[DFT (r2SCAN)] Ga2ZrTeO8 (space group P2): hydrogenic donor ionization energy E_D = 38.30 meV, donor Bohr radius = 12.0 Å, effective static dielectric constant seen by a point charge = 15.4
[HSE06+D3] rhombohedral PbSbO3Cl (space group R-3, #148): calculated band gap = 4.01 eV
[DFT (r2SCAN)] rhombohedral RbTmO2 (space group R-3m, #166): single-particle level of the hole polaron measured from the VBM = 1.32 eV, self-trapped hole (STH) binding energy = 0.47 eV
[r2SCAN, with faces that PET-OMat relaxed and DFT didn't] Sr2Zn2O2SeS (space group P3m1): nanoparticle formation energy at a size of 5 nm, from slabs relaxed only with a machine-learned interatomic potential = -1.929 eV/atom
[DFT (r2SCAN)] trigonal CuZnS2 (space group P-3m1, #164): ρ = 4.39 g/cm^3, decomposition energy (negative if stable) = 12 meV per atom, cohesion energy = 3.44 eV/atom, DOS at the Fermi level = 0.32 per eV per atom
[r2SCAN+rVV10] monoclinic TlAlSi3P4 (space group Cm, #8): ΔH_f = -0.23 eV/atom
[PBEsol] ZrO2: monoclinic ZrO2 with 3 O removed, in charge state +1, structure c5dd57: net change in energy since the start = -0.27 eV
[r2SCAN+rVV10] orthorhombic NaNO2 (sodium nitrite) (space group Imm2, #44), (110) slab: specific surface energy = 0.25 J/m²
[DFT (r2SCAN)] monoclinic RbNaBa2F6 (space group P2_1/c, #14): ρ = 4.27 g/cm^3, cohesion energy = 4.68 eV/atom
[r2SCAN+rVV10] rhombohedral RbPrS2 (space group R-3m, #166) (remark: 4f moments left out): net magnetization = 0.00 μ_B/atom
[DFT-PBEsol] hexagonal LaMg3P3 (space group P6_3/mmc, #194): atomic volume = 23.1 Å³ per atom
[DFT (r2SCAN)] tetragonal ScHfF7 (space group P4_2mc, #105): net magnetization = 0.00 μ_B/atom
[r2SCAN+rVV10] cubic CaPdBi(100) surface (space group F-43m, #216): vacuum work function = 3.96 eV
[HSE (33% exact exchange) defect energies in mass action] ZnTe, doped with 10^17.35 cm⁻³ Li and 10^20.7 cm⁻³ S, grown at 770 °C with anion share 1: log10 of the hole concentration in cm⁻³ = 17.57, compensating charge density (log10 of the value in cm⁻³) = 13.29, supersaturation of the dopant = -0.118 eV
[DFT (r2SCAN)] tetragonal Y4Ti3RuSi4 (space group P-42m, #111): atomic volume = 19.9 Å³ per atom
[PBEsol] Si: silicon with 1 B and 1 F added, and 3 Si removed, in charge state −1, structure 71c8ce: net change in energy since the start = 0.01 eV
[DFT (r2SCAN)] orthorhombic Ba2Ni2CuN2 (space group Cmce, #64): ΔH_f = -0.46 eV/atom
[B3LYP-D3(BJ)] (HF)2(HBr)(NH2F) system under study: greatest H-F bond lengthening = 7.21 pm
[r2SCAN+rVV10] TiNiSi-type LaPtSn(101) surface (space group Pnma, #62): vacuum work function = 2.88 eV
[DFT-PBE] tetragonal Ba2Ir(100) surface (space group P4_2/mnm, #136): specific surface energy = 0.42 J/m²
[DFT (r2SCAN)] monoclinic Ho2ScNi2 (space group C2/m, #12): ρ = 7.94 g/cm^3, decomposition energy (negative if stable) = 23 meV per atom, DOS at the Fermi level = 0.87 per eV per atom
[hybrid DFT (HSE06)] monoclinic Be2Ga5AlI12 (space group P2_1, #4): calculated band gap = 2.97 eV
[DFT (r2SCAN)] CsB4CN3 (space group P63/mmc): ΔH_f = -1.02 eV/atom
[DFT (r2SCAN)] RhPtGe (space group Pnma), (212) surface: specific surface energy = 1.71 J/m²